First-principles data

Task: estimate the r²SCAN result for RuRe2O6 in P42/mnm.
Answer: magnetization M 0.00 μB/atom

Q: What does r²SCAN give for La5Fe2Ga in I4/mcm?
A: The magnetization M is 0.00 μB/atom.

Q: What does r²SCAN give for Ag2IrWO6 in R3?
A: The magnetization M is 0.13 μB/atom.

Q: What does r²SCAN give for Cs3ZnInSn3 in P21/m?
A: The magnetization M is 0.00 μB/atom.